{"compound": "amorphous SiO2 with 4.1 OH groups/nm²", "system": "C atom (in C5H15N2Si; bonded to 3 H and N; one of 4 alike) of the adsorbed product of the step O-H* + SiMe2(NMe2)2 → O-SiMe(NMe2)2* + CH4, 0.69 nm⁻² coverage", "method": "r²SCAN ΔSCF on r²SCAN+rVV10 geometries", "remark": "its lab check passed, but had no case like this; one small patch, and a learned potential made the glass; the surface is metastable, as it has a lower form; the product may have lower forms", "C 1s core-level binding energy (CLBE, from the surface's pre-adsorption vacuum level, aligned to one measured peak) [eV]": 290.95}
{"compound": "NH2/NH-terminated β-Si3N4(0001) with 6.0 NH2 nm⁻² and 6.0 NH nm⁻²", "system": "C atom (in C8H10O2Ru; bonded to O and Ru; one of 2 alike) of the adsorbed product of the step Ru(dmbd)(CO)3 → Ru(dmbd)(CO)2* + CO (dmbd = 2,3-dimethylbutadiene), 0.67 nm⁻² coverage", "method": "HSE06 ΔSCF on r²SCAN+rVV10 geometries", "remark": "its lab check passed, but had no case like this; the product may have lower forms", "C 1s core-level binding energy (CLBE, from the surface's pre-adsorption vacuum level, aligned to one measured peak) [eV]": 290.88}
{"compound": "clean (110) surface of molybdenum", "system": "C atom (in C2H5N; bonded to 3 H and N) of the adsorbed product of the step NMe2* → MeN=CH2* + H* (earlier: NMe2 is adsorbed alone), 0.89 nm⁻² coverage", "method": "r²SCAN ΔSCF on r²SCAN+rVV10 geometries", "remark": "its lab check passed, but had no case like this; the product may have lower forms", "C 1s binding energy (referenced to the Fermi level, calibrated to one measured line) [eV]": 285.43}
{"compound": "hydroxyl-covered (0001) face of alpha-Al2O3 bearing 15.3 bridged OH groups per square nanometre", "system": "C atom (in a molecule with no bond to the surface; bonded to 3 H and C) of intact adsorbed acetic acid, 0.73 nm⁻² coverage", "method": "PBEsol ΔSCF on r²SCAN+rVV10 geometries", "C 1s core-level binding energy (CLBE, from the surface's pre-adsorption vacuum level, aligned to one measured peak) [eV]": 290.36}
{"compound": "OH- and H-passivated Si(100)-2×1 (one of each per dimer, OH lining one side of the row and H the other)", "system": "C atom (bonded to 3 H and Ga; one of 3 alike) of intact adsorbed GaMe3, 0.85 nm⁻² coverage", "method": "HSE06 ΔSCF on r²SCAN+rVV10 geometries", "remark": "its lab check passed, but had no case like this", "C 1s core-level binding energy (CLBE, from the surface's pre-adsorption vacuum level, aligned to one measured peak) [eV]": 287.63}
{"compound": "bare Ru(0001)", "system": "C atom (in C8H10ORu; bonded to O and Ru, and to 2 Ru of the surface) of reacted RuCpEt(CO)2 (split into C8H10ORu (on Ru) and CO (on Ru)), coverage 0.99 per nm²", "method": "PBEsol ΔSCF on r²SCAN+rVV10 geometries", "remark": "its lab check passed, but had no case like this; other products may be lower", "C 1s binding energy (referenced to the Fermi level, calibrated to one measured line) [eV]": 285.72}
{"compound": "clean RuAl(110) surface", "system": "C atom (bonded to 2 H and O, and to 2 Ru of the surface) of intact adsorbed HCHO, 1.00 nm⁻² coverage", "method": "PBEsol ΔSCF on r²SCAN+rVV10 geometries", "remark": "its lab check passed, but had no case like this", "C 1s binding energy (referenced to the Fermi level, calibrated to one measured line) [eV]": 285.68}
{"compound": "bare, unpassivated (-111) surface of the monoclinic polymorph of HfO2", "system": "C atom (bonded to 3 F and C; one of 2 alike) of intact adsorbed hexafluoroacetylacetone (enol), 0.76 nm⁻² coverage", "method": "HSE06 ΔSCF on r²SCAN+rVV10 geometries", "remark": "its lab check passed, but had no case like this; at best metastable, as a reacted form is lower", "C 1s core-level binding energy (CLBE, from the surface's pre-adsorption vacuum level, aligned to one measured peak) [eV]": 297.88}
{"compound": "p(2×2)-O/Ir(111) (0.25 ML, fcc hollow)", "system": "C atom (bonded to 3 H and N; one of 8 alike) of intact adsorbed Hf(NMe2)4, 0.98 nm⁻² coverage", "method": "PBEsol ΔSCF on r²SCAN+rVV10 geometries", "remark": "its lab check passed, but had no case like this", "C 1s binding energy (referenced to the Fermi level, calibrated to one measured line) [eV]": 284.41}
{"compound": "clean MgO(100) surface", "system": "C atom (bonded to 2 O, and to O of the surface) of intact adsorbed CO2, 0.71 nm⁻² coverage", "method": "PBEsol ΔSCF on r²SCAN+rVV10 geometries", "remark": "less sure, as electrons probably drifted into a level that the hole pulls down", "C 1s core-level binding energy (CLBE, from the surface's pre-adsorption vacuum level, aligned to one measured peak) [eV]": 293.66}
{"compound": "clean NiAl(110) surface", "system": "C atom (bonded to 3 H and O) of intact adsorbed SiMe3(OMe), 1.08 nm⁻² coverage", "method": "PBEsol ΔSCF on r²SCAN+rVV10 geometries", "remark": "its lab check passed, but had no case like this; the hole is probably overscreened in this small cell", "C 1s binding energy (referenced to the Fermi level, calibrated to one measured line) [eV]": 286.39}
{"compound": "hydroxylated wurtzite ZnO(0001), with 5.6 bridging OH per nm²", "system": "C atom (in C2H5S; bonded to 2 H, C and S) of the adsorbed product of the step OH* + EtSH → SEt* + H2O, coverage 0.92 per nm²", "method": "PBEsol ΔSCF on r²SCAN+rVV10 geometries", "remark": "its lab check passed, but had no case like this; the slab has an unscreened polarization field; the slab's own field lowers the top's lines by roughly 0.2 eV against the substrate's; the product may have lower forms", "C 1s core-level binding energy (CLBE, from the surface's pre-adsorption vacuum level, aligned to one measured peak) [eV]": 288.85}